Calculated properties

We ran r2SCAN+rVV10 on Cs2Au2ZrTe4 in C222, orthorhombic and found that its m_e* (DOS) is 0.66 mₑ, its N_c at 300 K is 1.3e+19 cm^-3, its spacing of the two lowest CBs is 0.59 eV, its m_h* is 0.93 mₑ, its hole density-of-states effective mass is 1.4 mₑ and its effective density of states in the valence band at 300 K is 4e+19 cm^-3.

When Rb2K2O(NO2)2 in Immm, orthorhombic is calculated with DFT (r2SCAN), the m_e* (DOS) is 5.6 mₑ, the N_c at 300 K is 3.3e+20 cm^-3, the spacing of the two lowest CBs is 0.03 eV, the m_h* is 2.0 mₑ, the hole density-of-states effective mass is 4.7 mₑ and the effective density of states in the valence band at 300 K is 2.5e+20 cm^-3.

When Sr3NiScO6 in C2/c, monoclinic is calculated with r2SCAN+U, the m_e* (DOS) is 5.5 mₑ, the N_c at 300 K is 3.2e+20 cm^-3, the energy separation to the next conduction band of the same spin is 0.00 eV, the energy separation to the opposite-spin conduction band minimum is 1.54 eV, the m_h* is 4.1 mₑ and the hole density-of-states effective mass is 4.4 mₑ.

We ran r2SCAN+rVV10 on C12H14Cl4N4O2Pt in P-1, triclinic and found that its m_e* (DOS) is 5.4 mₑ, its N_c at 300 K is 3.2e+20 cm^-3, its spacing of the two lowest CBs is 0.14 eV, its m_h* is 35 mₑ, its hole density-of-states effective mass is 19 mₑ and its effective density of states in the valence band at 300 K is 2.1e+21 cm^-3.

When C18H22CoN4O16 in P-1 is calculated with r2SCAN+rVV10, the m_e* (DOS) is 6.3 mₑ, the N_c at 300 K is 3.9e+20 cm^-3, the energy separation to the next conduction band of the same spin is 0.02 eV, the energy separation to the opposite-spin conduction band minimum is 0.00 eV, the hole density-of-states effective mass is 10 mₑ and the effective density of states in the valence band at 300 K is 8.2e+20 cm^-3.

When K3PrBi2Se6 in C2/m, monoclinic is calculated with r2SCAN+rVV10, the m_e* (DOS) is 0.93 mₑ, the N_c at 300 K is 2.2e+19 cm^-3, the spacing of the two lowest CBs is 0.72 eV, the m_h* is 1.0 mₑ, the hole density-of-states effective mass is 5.5 mₑ and the effective density of states in the valence band at 300 K is 3.2e+20 cm^-3.

When LiTl4F5 in I4/m, tetragonal is calculated with DFT (r2SCAN), the m_e* (DOS) is 0.42 mₑ, the N_c at 300 K is 6.9e+18 cm^-3, the spacing of the two lowest CBs is 0.62 eV, the m_h* is 1.2 mₑ, the hole density-of-states effective mass is 1.2 mₑ and the effective density of states in the valence band at 300 K is 3.5e+19 cm^-3.

When LiPoO2Br in P2_1/m, monoclinic is calculated with DFT (r2SCAN), the m_e* (DOS) is 2.9 mₑ, the N_c at 300 K is 1.2e+20 cm^-3, the spacing of the two lowest CBs is 0.54 eV, the m_h* is 2.5 mₑ, the hole density-of-states effective mass is 5.1 mₑ and the effective density of states in the valence band at 300 K is 2.9e+20 cm^-3.

When KCuIrBr6 in C2, monoclinic is calculated with r2SCAN+rVV10, the m_e* (DOS) is 5.1 mₑ, the N_c at 300 K is 2.9e+20 cm^-3, the energy separation to the next conduction band of the same spin is 1.78 eV, the energy separation to the opposite-spin conduction band minimum is 1.82 eV, the m_h* is 4.0 mₑ and the hole density-of-states effective mass is 2.9 mₑ.

We ran r2SCAN+U on Sr2YFeO5 in Cmc2_1, orthorhombic and found that its m_e* (DOS) is 25 mₑ, its N_c at 300 K is 3.2e+21 cm^-3, its energy separation to the next conduction band of the same spin is 0.00 eV, its m_h* is 3.2 mₑ, its hole density-of-states effective mass is 3.6 mₑ and its effective density of states in the valence band at 300 K is 1.7e+20 cm^-3.

We ran DFT (r2SCAN) on Ag2HgRuF8 in P2/m and found that its m_e* (DOS) is 27 mₑ, its N_c at 300 K is 3.5e+21 cm^-3, its energy separation to the next conduction band of the same spin is 0.05 eV, its m_h* is 20 mₑ, its hole density-of-states effective mass is 13 mₑ and its effective density of states in the valence band at 300 K is 1.2e+21 cm^-3.

We ran DFT (r2SCAN) on Li2Ca3MgSi2N6 in C2/m, monoclinic and found that its m_e* (DOS) is 2.0 mₑ, its N_c at 300 K is 7.1e+19 cm^-3, its spacing of the two lowest CBs is 0.32 eV, its m_h* is 1.7 mₑ, its hole density-of-states effective mass is 2.7 mₑ and its effective density of states in the valence band at 300 K is 1.1e+20 cm^-3.

When Hf2TiPd4Sb4 in I-42m, tetragonal is calculated with DFT (r2SCAN), the m_e* (DOS) is 2.2 mₑ, the N_c at 300 K is 8.2e+19 cm^-3, the spacing of the two lowest CBs is 0.00 eV, the m_h* is 0.57 mₑ, the hole density-of-states effective mass is 1.8 mₑ and the effective density of states in the valence band at 300 K is 5.8e+19 cm^-3.

We ran DFT (r2SCAN) on Rb2FeTe3O12 in R-3m, rhombohedral and found that its m_e* (DOS) is 1.6 mₑ, its N_c at 300 K is 4.9e+19 cm^-3, its energy separation to the next conduction band of the same spin is 0.80 eV, its m_h* is 4.5 mₑ, its hole density-of-states effective mass is 7.6 mₑ and its effective density of states in the valence band at 300 K is 5.3e+20 cm^-3.

We ran DFT (r2SCAN) on Rb2CoAgH6 in P-3m1, trigonal and found that its m_e* (DOS) is 2.3 mₑ, its N_c at 300 K is 8.5e+19 cm^-3, its spacing of the two lowest CBs is 0.37 eV, its m_h* is 15 mₑ, its hole density-of-states effective mass is 35 mₑ and its effective density of states in the valence band at 300 K is 5.1e+21 cm^-3.

We ran DFT (r2SCAN) on Y9InSi3S21 in R3, rhombohedral and found that its m_e* (DOS) is 1.4 mₑ, its N_c at 300 K is 4.1e+19 cm^-3, its spacing of the two lowest CBs is 0.14 eV, its m_h* is 8.0 mₑ, its hole density-of-states effective mass is 6.3 mₑ and its effective density of states in the valence band at 300 K is 3.9e+20 cm^-3.